Computed values

Crystal, Space group, System, Method, Remark, Result
SiC (silicon carbide), -, "migration of the Mg interstitial, 4H, 2+ charge state", HSE, this method missed its lab check, hopping barrier within the (0 0 1) plane 2.52 eV
GeO2 (germania), -, "migration of the Cu interstitial, rutile, 1+ charge state", HSE, this method missed its lab check, [0 0 1] migration barrier 0.07 eV
BN, -, "Zn migration by the interstitial mechanism, zinc-blende, charge 0", r²SCAN, At the highest saddle the closed shell isn't the lowest electronic state; this method missed its lab check, 3D migration barrier 4.33 eV
MgO (magnesia), -, "migration of the Ni interstitial, rock-salt, neutral charge state", RPA+ on HSE06's orbitals, this method missed its lab check, 3D migration barrier 0.52 eV
BAs (boron arsenide), -, "migration of the Li interstitial, zinc-blende, 1+ charge state", r²SCAN, this method missed its lab check, 3D migration barrier 1.39 eV
AlN (aluminum nitride), -, "N vacancy diffusion, wurtzite, 3+ charge state", RPA+ on r2SCAN's orbitals, not checked against measurements, 2NN hop barrier (d = 3.11 Å) 3.04 eV
A15 trimolybdenum silicide, -, "Mo vacancy diffusion, path: the easiest", r2SCAN on a learned potential's paths, -, activation barrier for hopping 1.48 eV
AlAs (aluminum arsenide), -, "migration of the Mn interstitial, zinc-blende, 2+ charge state, unpaired electrons: 5", HSE, -, 3D migration barrier 0.93 eV
Si (silicon), -, "migration of the Hf interstitial, diamond-cubic, neutral charge state, unpaired electrons: 2", HSE, "If the spin changes on the way, to 0 unpaired electrons, the barrier in HSE06 could be as low as 2.17 eV", 3D migration barrier 2.31 eV
Al2O3, R-3c, "N migration by the vacancy mechanism, corundum, on O's site, paired with a vacancy of O, charge +1", r²SCAN, -, 3D migration barrier 2.65 eV; highest TS energy among impurity hops 1.74 eV
C, -, "Pt migration by the interstitial mechanism, diamond-cubic, charge 0", r²SCAN, -, 3D migration barrier 4.66 eV
ZnSe (zinc(II) selenide), -, "migration of the In interstitial, zinc-blende, 3+ charge state", RPA+ on HSE06's orbitals, this method missed its lab check, 3D migration barrier 1.78 eV
TiO2 (titania), "I41/amd, No. 141", "migration of the He interstitial, anatase, neutral charge state", r²SCAN, -, 3D migration barrier 0.20 eV
Ga2O3 (gallium(III) oxide), -, "V_O-mediated S_O diffusion, β-phase, 2+ charge state", RPA+ on r2SCAN's orbitals, this method missed its lab check, [0 1 0] migration barrier 2.09 eV
MoS2, -, "Na migration by the interstitial mechanism, bulk 2H, charge +1", CCSD(T) embedded in RPA+, "r2SCAN's barrier changed by -0.16 eV from the smaller supercell to the larger, so it may not be converged in the cell's size; The program warned of gap_may_close; this method missed its lab check", hopping barrier within the (0 0 1) plane 1.15 eV
Sc2O3, -, "N migration by the vacancy mechanism, bixbyite, on O's site, paired with a vacancy of O, charge -1", r²SCAN, this method missed its lab check, 3D migration barrier 2.74 eV